Computed values

* gaseous C6H4NO2 (SMILES O=[N+]([O-])c1[c]cccc1): ωB97M-V//ωB97X-D3(BJ) (remark: not checked against measurements) adiabatic ionization potential with rearrangement of the cation 7.51 eV
* dissociation of an isolated CrOBr molecule into CrBr and O⁻ upon capture of a free electron: PBE0-D3(BJ)//ωB97X-D3(BJ) (remark: not checked against measurements) reaction threshold energy from thermochemistry at 0 K 3.20 eV
* hydroxylated monoclinic HfO2(-111), with 2.3 terminal OH and 2.3 bridging OH per nm², C atom (bonded to 3 H and N; one of 10 alike) of intact adsorbed Ta(NMe2)5, coverage 0.76 per nm²: PBEsol ΔSCF on r²SCAN+rVV10 geometries (remark: its lab check passed, but had no case like this; at best metastable, as a reacted form is lower) C 1s core-electron binding energy (CEBE) from the adsorbate-free substrate's vacuum level on a scale anchored to one measured line 290.23 eV
* a-InGaZnO (In:Ga:Zn = 4:2:3), O atom (bonded to 1 In, 1 Ga and 2 Zn; 2.86 Å from the defect) at interstitial H (charge -1; as H on metal; nearest metals In at 2.0 Å, In at 2.0 Å, In at 2.3 Å, Zn at 3.0 Å and Zn at 3.0 Å): LAK on r²SCAN geometries (remark: such values missed their lab check; a learned potential made the glass; usually not the lowest form at this charge; includes a lasting rearrangement of the glass) NQCC C_Q for ¹⁷O 2.64 MHz
* Al2O3 (amorphous), reaction Al-O + HF → Al-F + H-O of one molecule with one Al-O bond, in the product formed at one 1.88 Å bond chosen for its low-lying saddle point, between the attacked Al (bonded to 5 O) and the leaving O (bonded to 3 Al, at 94° and 131° to the bond): r²SCAN+rVV10 (remark: a learned potential made the glass; other bonds change too) partial charge of the attacked aluminum from Bader analysis 2.52 e, QTAIM charge of the leaving O atom -1.52 e, Bader charge on the F atom of the molecule -0.90 e, Bader charge on the transferred H atom 0.65 e
* niobium-doped SnO2 (space group P42/mnm) with 4.17% of the tin substituted (1.1×10²¹ dopant atoms/cm³), non-SOC calculation, ordered array of neutral impurities, host at its undoped r2SCAN lattice constants: r²SCAN (remark: not checked against measurements; dopant states pin the Fermi level, so the carrier count is an estimate) Ω_cell × rms electron–dopant matrix element M_kk′ for k and k′ 0.65 Å⁻¹ apart at 1.50 eV from the band edge 61 eV Å³
* a-InGaZnO (In:Ga:Zn = 2:3:1), O atom (bonded to 1 In and 2 Ga; 3.91 Å from the defect) at interstitial H (charge -1; as H on metal; nearest metals Ga at 1.6 Å, In at 2.2 Å, Ga at 3.0 Å, Zn at 3.0 Å and Ga at 3.3 Å): HSE06 on r²SCAN geometries (remark: such values missed their lab check; a learned potential made the glass; usually not the lowest form at this charge; includes a lasting rearrangement of the glass) NQCC C_Q for ¹⁷O 5.06 MHz
* gaseous GeH4, name: germane: binary-encounter-Bethe (BEB) theory on Hartree-Fock orbitals with an ωB97M-V threshold maximum total electron-impact ionization cross section 5.42 Å²
* TiAl (titanium aluminide) in P4/mmm, O_i diffusion, fast-diffusion direction, almost isotropic: r²SCAN+rVV10 + harmonic transition-state theory on rescaled r²SCAN geometries and vibrations (remark: not checked against measurements; run without spin, though r2SCAN would give the crystal moments; a lower path may have been missed; reaching this path from the most stable site may cost more) base-10 logarithm of the diffusivity D (m²/s) at 100 °C -23.9, base-10 logarithm of the diffusivity D (m²/s) at 400 °C -15.9, base-10 logarithm of the diffusivity D (m²/s) at 800 °C -12.2, apparent activation energy of the diffusion coefficient at 400 °C 1.33 eV, log10 D_0 (D_0 in m²/s, T = 400 °C) -6.0
* amorphous InGaZnO4 of low density (5.24 g/cm³), O atom (neighbours Zn at 1.92 Å (which has 3 O), In at 2.14 Å (5 O), Zn at 2.25 Å (4 O), In at 2.37 Å (3 O); 2.11 Å from the defect) at an O vacancy holding one H (charge -1; as H on metal; the missing O was bonded to 1 In, 1 Ga and 1 Zn; nearest metals Zn at 1.6 Å, Ga at 2.1 Å, In at 2.7 Å, In at 3.6 Å and In at 3.7 Å): LAK on r²SCAN geometries (remark: such values missed their lab check; a learned potential made the glass; metals trap two of the electrons, and in HSE06 such forms are almost never as stable as charge +1; includes a lasting rearrangement of the glass) NQCC C_Q for ¹⁷O -2.85 MHz, quadrupolar asymmetry parameter η_Q 0.85
* OH(ads) → H(ads) + O(ads) over Rh(111) at 6.0 nm⁻² CH3C precoverage, 1.01 nm² surface supercell: rev-vdW-DF2 (remark: not checked against measurements) energy change of the surface reaction, each species adsorbed on its own -0.20 eV
* (0001)-oriented β-Si3N4 with surface concentrations of 6.0 × 10¹⁴ NH2/cm² and 6.0 × 10¹⁴ NH/cm², N atom (in C7H14HfN3; bonded to 2 C and Hf; accepting an H bond from N) of the adsorbed product of the step N-Hf(C5H5)(NMe2)2* + N2H4 → N-Hf(C5H5)(NMe2)(NHNH2)* + HNMe2 (earlier: HfCp(NMe2)3 binds at N-H and loses NMe2 as HNMe2), adsorbate coverage of 0.67 per nm²: PBEsol ΔSCF on r²SCAN+rVV10 geometries (remark: not checked against measurements; the product may have lower forms) N 1s core-level shift relative to N bonded to 2 C and one Hf in gas-phase CpHf(NMe2)3 -1.36 eV
* pristine W(110), intact adsorbed (2,4-dimethylpentadienyl)(ethylcyclopentadienyl)ruthenium, adsorbate coverage of 0.88 per nm²: r²SCAN on r²SCAN+rVV10 geometries (remark: partly dissociated, with a bond stretched by over 18%) Φ (with adsorbate) 3.14 eV
* a free-standing (001) film of 3 cation layers cut from monoclinic (P21/c) Hf0.5Zr0.5O2, Hf and Zr in alternate planes, bare: r²SCAN+rVV10 (remark: not checked against measurements; it may have no barrier to the lower form; only metastable) surface stress f along the 5.11 Å cell axis (f > 0 for tension) 2.10 N/m, surface stress perpendicular to the 5.11 Å cell edge (tensile positive) 2.16 N/m, magnitude of the shear component of the surface stress along the 5.11 Å axis 4.00 N/m
* m-Hf0.5Zr0.5O2 (space group P21/c) with substitutional Y at 3.12% and Ga at 3.12% of cation sites plus charge-compensating vacancies at 1.56% of O sites, fully relaxed Hf15Zr15YGaO63 supercell, one special quasi-random structure: GGA-PBEsol (remark: not checked against measurements) ΔE relative to the polar Pca2_1 phase -49.1 meV per formula unit
* Ru(CH3C(O)CHC(CH2)O)(acac)2 adsorbed on Ru(0001) precovered with 15.7 Si per nm², 1.59 nm² cell, acac: acetylacetonate: RPBE//rev-vdW-DF2 (remark: the same calculation in rev-vdW-DF2 missed its lab check on clean surfaces; close to its periodic image, so may depend on the cell's size; the search may have missed a lower arrangement of the layer; it binds differently on the clean surface) adsorption energy penalty vs. the clean surface (positive = weaker binding) -0.49 eV